At the transition-state theory on ωB97M-V//r²SCAN+rVV10 level, the reaction [C4H9S]* + MoO2Cl2 → Cl* + [C4H9S]MoO2Cl at a full inhibitor layer of butanethiol (bound by BuSH + OH* → C4H9S* + H2O; 3.0 per nm²), less one molecule per cell, on hydroxylated monoclinic ZrO2(-111), with 4.5 bridging OH per nm² (1.33 nm² cell, gas at 10 Pa) (remark: not checked against measurements; no saddle was found; the adsorbed product is only the whole precursor, with a bridging ligand; the products lie above the transition state; with estimated vibrations) shows a log10 of net reaction events per site per second at 250 °C, disregarding competing reactions of -5.4, a log10 of net reaction events per site per second at 400 °C, disregarding competing reactions of 0.4 and a log10 of net reaction events per site per second at 550 °C, disregarding competing reactions of 3.7.